Crystal	Symmetry	System	Functional	Average volume per atom [Å3/atom]
FeTa5	P4/mmm, tetragonal	+1.2% (100) biaxial strain	r²SCAN	17.0